K4TiS4 (space group P-421c), no spin; PBE; density 1.99 g/cc; energy of cohesion 3.66 eV atom⁻¹
AlCuZn2 (space group R-3m); r2SCAN; density 6.62 g/cc; energy of cohesion 2.61 eV atom⁻¹; DOS at EF 0.294 per eV per atom
KNaNb2O6 (space group Pm); r2SCAN; density 4.49 g/cc; decomposition energy ΔEd (compound minus competing phases) 12 meV/atom; energy of cohesion 5.93 eV atom⁻¹ [observed: K0.5Na0.5NbO3 (alloy, monoclinic perovskite): density = 4.54 g/cm³ (ceramic, X-ray density, X-ray diffraction)]
CuLaSb2 (space group P4/nmm), NM calculation; r2SCAN; density 7.37 g/cc; energy of cohesion 4.06 eV atom⁻¹; DOS at EF 0.367 per eV per atom